Q: What does r2SCAN give for Si2GeSn (P-4m2) (+1% biaxial strain in the (110) plane)?
A: The min. optical phonon freq. at Γ (imag. as negative) is 86.55 cm^-1.

Q: What does PBEsol give for HfO6Sn2Ti (Amm2)?
A: The min. optical phonon freq. at Γ (imag. as negative) is -99.56 cm^-1 and the mean high-frequency relative permittivity is 6.735.

Task: estimate the PET-OMAD-S (machine-learned potential) result for alpha-AlH3 (+2% uniaxial strain along [0001], other dimensions held).
Answer: min. optical phonon freq. at Γ (imag. as negative) 268.9 cm^-1

Q: What does rev-vdW-DF2 give for rock-salt ZrN (Fm-3m) (+2.25% uniaxial strain along [001], other dimensions held)?
A: The min. optical phonon freq. at Γ (imag. as negative) is 435.7 cm^-1.

Task: estimate the PBEsol result for ScTaO4 (Pnc2) (-0.8% uniaxial strain along [001]).
Answer: min. optical phonon freq. at Γ (imag. as negative) 132.3 cm^-1

Q: What does PET-OMat-S (machine-learned potential) give for Cr2Pt2SbSn (R3m) (remark: not the ground state)?
A: The min. optical phonon freq. at Γ (imag. as negative) is 53.37 cm^-1.

When O6Pb2ScTa (perovskite) is measured, the refractive index is 2.589 (single crystal, at 457 nm, prism critical angle).
Q: What does PBE give for O6Pb2ScTa (Pmm2)?
A: The min. optical phonon freq. at Γ (imag. as negative) is -76.73 cm^-1, the mean high-frequency relative permittivity is 6.156 and the zero-frequency electronic refractive index (directional average) is 2.481.

Q: What does PET-OMat-S (machine-learned potential) give for AgAl3Cu (P3m1)?
A: The min. optical phonon freq. at Γ (imag. as negative) is 86.98 cm^-1.

Task: estimate the PBEsol result for monoclinic BLiO2.
Answer: min. optical phonon freq. at Γ (imag. as negative) 101.0 cm^-1, mean high-frequency relative permittivity 2.654 and zero-frequency electronic refractive index (directional average) 1.629

Task: estimate the GFN1-xTB (tight binding) result for Ge5Si5Sn2 (P3m1).
Answer: min. optical phonon freq. at Γ (imag. as negative) 22.85 cm^-1

Q: What does PBEsol+D3(BJ) give for 2H-GaS (+1.5% biaxial strain in the (0001) plane)?
A: The min. optical phonon freq. at Γ (imag. as negative) is 28.53 cm^-1.

Q: What does Stillinger-Weber (force field) give for Hg6S5Se (P3m1)?
A: The min. optical phonon freq. at Γ (imag. as negative) is 25.41 cm^-1.

Task: estimate the PBEsol result for CTa (F-43m) (+4.5% shear strain between [001] and [110]).
Answer: min. optical phonon freq. at Γ (imag. as negative) 633.1 cm^-1

Task: estimate the PBE result for Al2AsSb (R3m).
Answer: min. optical phonon freq. at Γ (imag. as negative) 59.88 cm^-1

Task: estimate the PET-OMat-S (machine-learned potential) result for ScInN2 (Pm).
Answer: min. optical phonon freq. at Γ (imag. as negative) 102.9 cm^-1

Task: estimate the PBEsol result for Ca2HfO6Zr (P4/mmm).
Answer: min. optical phonon freq. at Γ (imag. as negative) -174.4 cm^-1

Q: What does PBEsol give for Al4AsPSb2 (Cm) (+2% biaxial strain in the (100) plane, other dimensions held)?
A: The min. optical phonon freq. at Γ (imag. as negative) is 58.34 cm^-1.

Task: estimate the PBE result for Ag4ClI3 (Pm-3m).
Answer: min. optical phonon freq. at Γ (imag. as negative) -43.16 cm^-1

Q: What does r2SCAN give for Ga3AlAs4 (I-42m) (+0.5% biaxial strain in the (100) plane)?
A: The min. optical phonon freq. at Γ (imag. as negative) is 84.62 cm^-1.

Task: estimate the PET-OMat-S (machine-learned potential) result for a nanosheet of Bi2SeTe2.
Answer: min. optical phonon freq. at Γ (imag. as negative) 34.24 cm^-1

Task: estimate the MACE-MPA-0 (machine-learned potential) result for C2TaV (P4/mmm).
Answer: min. optical phonon freq. at Γ (imag. as negative) 160.2 cm^-1

Task: estimate the LDA result for Ti3LaB (Pm-3m).
Answer: min. optical phonon freq. at Γ (imag. as negative) -105.7 cm^-1

Q: What does EDIP (force field) give for hexagonal diamond Si?
A: The min. optical phonon freq. at Γ (imag. as negative) is 187.4 cm^-1.

Task: estimate the MACE-MPA-0 (machine-learned potential) result for CdLi6O4 (P4_2/nmc).
Answer: min. optical phonon freq. at Γ (imag. as negative) 69.60 cm^-1

Q: What does MACE-MPA-0 (machine-learned potential) give for La4O8PdZn (C2/m)?
A: The min. optical phonon freq. at Γ (imag. as negative) is -157.5 cm^-1.

Task: estimate the SevenNet-0 (machine-learned potential) result for BiCaEu (I4/mmm).
Answer: min. optical phonon freq. at Γ (imag. as negative) 38.41 cm^-1

Task: estimate the PBE result for Cl12Cs4GeHf (R-3m).
Answer: min. optical phonon freq. at Γ (imag. as negative) 22.47 cm^-1

Task: estimate the MACE-MPA-0+D3(BJ) (machine-learned potential) result for LuO4Ta (P-4m2).
Answer: min. optical phonon freq. at Γ (imag. as negative) -91.99 cm^-1

Q: What does PET-MAD-S 1.6 (machine-learned potential) give for rutile HfO2 (P4_2/mnm)?
A: The min. optical phonon freq. at Γ (imag. as negative) is 100.5 cm^-1.

Q: What does PBE+D4 give for C2LiNa (Imm2) (+1% biaxial strain in the (010) plane) (remark: doubtful)?
A: The min. optical phonon freq. at Γ (imag. as negative) is 182.4 cm^-1.

Q: What does PET-OMat-S (machine-learned potential) give for TiSi2C3 (P3m1)?
A: The min. optical phonon freq. at Γ (imag. as negative) is 123.1 cm^-1.

Q: What does GFN1-xTB (tight binding) give for a nanosheet of MoSe4W (+1.6% uniaxial strain along a shortest lattice vector)?
A: The min. optical phonon freq. at Γ (imag. as negative) is 86.31 cm^-1.